Calculated properties

Task: estimate the r2SCAN+rVV10 result for the reaction O-SiH2I* + H → O-SiHI* + H2 (hydrogen abstraction by a radical; following O-H* + SiH2I2 → O-SiH2I* + HI; the grafted Si is bonded to one O of the surface) on α-cristobalite SiO2(101) with a single-silanol surface concentration of 4.9 × 10¹⁴ cm⁻² (1.63 nm² cell) (remark: not checked against measurements; no saddle was found).
Answer: activation barrier (from the start of the path) 0.00 eV and largest energy rise from any state to any later state along the reaction coordinate, including product desorption 0.09 eV

Q: What does r2SCAN+rVV10 give for the etch step (*O)(*Si)(*SiCl)SiCl + HCl(g) → (*O)(*SiCl)SiCl2 + *SiH (HCl breaking the Si-Si back bond; O inserted in one of its back bonds) on Si(100)-(2×1), with one Cl on each dimer atom (1.18 nm² cell) (remark: this method missed its lab check on barriers; a lower path may exist)?
A: The activation energy Ea with respect to the adsorbed reactant state is 1.92 eV, the transition state energy ETS referenced to the free reactants is 1.76 eV, the energy barrier for the reverse reaction is 2.37 eV and the overall reaction barrier, taken as the greatest climb from any state to one after it is 1.92 eV.

Q: What does RPBE//r2SCAN+rVV10 give for the reaction Hf(MeCp)2Me(OMe) → Hf(MeCp)2Me* + OMe* (Hf(MeCp)2Me(OMe) = methoxo(methyl)bis(methylcyclopentadienyl)hafnium) on bare TiN(100) (1.16 nm² cell) (remark: r2SCAN+rVV10 missed its lab check on barriers)?
A: The reaction barrier from the adsorbed state is 1.68 eV and the ΔETS (vs. separated reactants) is 2.72 eV.

Task: estimate the HSE06-D3(BJ)//r2SCAN+rVV10 result for the etch step *Hf + *OH + HF(g) → *Hf-F + H2O(g) (HF turning OH into H2O; once the site has reacted with 1 HF) on clean amorphous HfO2 surface (1.19 nm² cell) (remark: not checked against measurements; one patch of a glass that a learned potential made).
Answer: energy barrier from the adsorbed state 0.18 eV, apparent activation barrier relative to the separated reactants -0.29 eV, ETS − E_products(ads) 0.25 eV and maximum energy climb along the path through desorption, from any state to a later one 0.51 eV

Q: What does optB88-vdW//r2SCAN+rVV10 give for the reaction thiophene → C4H4S* (with its ring open) on bare W(110) (1.13 nm² cell) (remark: r2SCAN+rVV10 missed its lab check on barriers; the saddle may be that of another motion)?
A: The reaction barrier from the adsorbed state is 0.07 eV and the ΔETS (vs. separated reactants) is -2.47 eV.

Task: estimate the ωB97M-V//r2SCAN+rVV10 result for the reaction EtOH → OEt* + H* (by O-H scission; EtOH = ethanol) on amorphous Al2O3 surface with an OH density of 7.2 nm⁻² (1.11 nm² cell) (remark: r2SCAN+rVV10 missed its lab check on barriers; one patch of a glass that a learned potential made; the slab has a lower form).
Answer: reaction barrier from the adsorbed state 0.68 eV and ΔETS (vs. separated reactants) -0.52 eV

Q: What does rev-vdW-DF2//r2SCAN+rVV10 give for the etch step *ReO3 + *F → ReO3F(g) (the Re is an adatom, and takes F from the terrace) on Re(0001) with 8.6 F/nm² on the terrace (1.05 nm² cell) (remark: not checked against measurements; a higher saddle may lie on the way; other bonds change too)?
A: The E_act is 0.68 eV, the ETS − E_products(ads) is 0.93 eV and the maximum energy climb along the path through desorption, from any state to a later one is 2.64 eV.

Task: estimate the RPBE//r2SCAN+rVV10 result for the etch step (*Ge)3GeF + HCl(g) → (*Ge)2GeClF + *GeH (HCl breaking the Ge-Ge back bond) on Ge(111) with a single hydrogen atom chemisorbed on each first-layer germanium atom (1.25 nm² cell) (remark: r2SCAN+rVV10 missed its lab check on barriers).
Answer: activation energy Ea with respect to the adsorbed reactant state 2.06 eV, transition state energy ETS referenced to the free reactants 1.99 eV and energy barrier for the reverse reaction 1.21 eV

Q: What does HSE06-D3(BJ)//r2SCAN+rVV10 give for the reaction Si2H6(g) → Si2H5* + H* (dissociative adsorption) at two neighbouring rebonded atoms at a step's foot (bare Ge and bare Ge) on Si(001)-(2×1):H surface with SB steps of the rebonded type, bare only at the reaction site (4.73 nm² cell) (remark: r2SCAN+rVV10 missed its lab check on barriers)?
A: The energy barrier measured from the adsorbed state is 0.09 eV, the relative energy of the transition state (zero = separated reactants) is -0.55 eV, the activation energy for the back reaction is 1.75 eV and the effective energy barrier (largest climb from any state to any later state on the path) is 0.09 eV.

Task: estimate the optB88-vdW//r2SCAN+rVV10 result for the reaction Zr(NMe2)4 → Zr(NMe2)3* + NMe2* (Zr(NMe2)4 = tetrakis(dimethylamido)zirconium) on Ru (0001), bare (1.01 nm² cell) (remark: r2SCAN+rVV10 missed its lab check on barriers; crowded by its periodic images).
Answer: reaction barrier from the adsorbed state 0.62 eV and ΔETS (vs. separated reactants) -2.71 eV

Task: estimate the r2SCAN on r2SCAN+rVV10 geometries result for the reaction Ti-O + H2 → Ti-H + H-O of one molecule with one Ti-O bond in a-TiO2 (at one 1.87 Å bond picked for a low transition state, with the attacked Ti bonded to 5 O, and the leaving O to 3 Ti at angles of 101° and 124° to the bond) (remark: barely checked against measurements; a learned potential made the glass; other bonds change too; probably about 0.2 eV too low, to judge by coupled cluster on molecules; the search is unsure in glasses with a metal; reducing the cations instead may be far more favourable; includes the molecule's move from another atom, where it may react more easily; the attacked bond doesn't fully break).
Answer: barrier height from the molecule's lowest-energy configuration adjacent to the bond 0.45 eV

Task: estimate the rev-vdW-DF2//r2SCAN+rVV10 result for the etch step *PtF4 + *F → PtF5(g) (the Pt is an adatom, and takes F from the terrace) on Pt(111) with 3.7 F per nm² on its terrace (1.07 nm² cell) (remark: not checked against measurements; its electronic state is in doubt; other bonds change too).
Answer: E_act 1.08 eV and ETS − E_products(ads) 1.05 eV

Task: estimate the rev-vdW-DF2//r2SCAN+rVV10 result for the reaction N-H* + Hf(NEtMe)4 → N-Hf(NEtMe)3* + HNEtMe (Hf(NEtMe)4 = tetrakis(ethylmethylamido)hafnium) on AlN(0001) with 0.75 ML NH2 + 0.25 ML NH3 on the surface Al atoms (1.00 nm² cell) (remark: r2SCAN+rVV10 missed its lab check on barriers; crowded by its periodic images; the polar slab has an unscreened field).
Answer: reaction barrier from the adsorbed state 1.07 eV and ΔETS (vs. separated reactants) 0.18 eV

Q: What does HSE06-D3(BJ)//r2SCAN+rVV10 with a CCSD(T) cluster correction give for the etch step (*C)3SiH + HF(g) + H2O(g) → (*C)3SiF + H2(g) + H2O(g) (HF replacing H, with H2O as the proton's relay) on 4H-SiC(0001), with one H on each top Si atom (0.98 nm² cell) (remark: r2SCAN+rVV10 missed its lab check on barriers; on the hexagonally stacked one of this polytype's two terraces)?
A: The activation energy Ea with respect to the adsorbed reactant state is 1.67 eV, the transition state energy ETS referenced to the free reactants is 1.10 eV and the transition-state energy relative to the adsorbed products is 2.62 eV.

Q: What does HSE06-D3(BJ)//r2SCAN+rVV10 give for the ligand transfer F* + Al(CH3)3 → CH3* + AlF(CH3)2, which hands CH3 to the added Hf atom (originally bonded to 6 F) on HfF4(100) slab with one more HfF4 unit (1.52 nm² cell) (remark: r2SCAN+rVV10 missed its lab check on barriers; a lower path may exist)?
A: The energy barrier from the adsorbed state is 0.59 eV, the apparent activation barrier relative to the separated reactants is -0.85 eV, the ETS − E_products(ads) is 0.99 eV and the maximum energy climb along the path through desorption, from any state to a later one is 2.01 eV.

Task: estimate the HSE06-D3(BJ)//r2SCAN+rVV10 result for the etch step *GaCl + *N + HF(g) + HF(g) → *GaCl-F + *N-H + HF(g) (HF splitting its H-F bond over GaCl and N, with a second HF as the proton's relay) on GaN(0001), with three Cl for every four top Ga atoms (at a site where one N atom starts bonded to Ga at 1.93, Ga at 1.94, Ga at 1.95, Ga at 1.98 Å, 1.05 nm² cell) (remark: not checked against measurements; a higher saddle may lie on the way; other bonds change too; the polar slab has an unscreened field; the saddle covers only a later part of the step).
Answer: energy barrier from the adsorbed state 1.88 eV, apparent activation barrier relative to the separated reactants 0.99 eV and maximum energy climb along the path through desorption, from any state to a later one 1.88 eV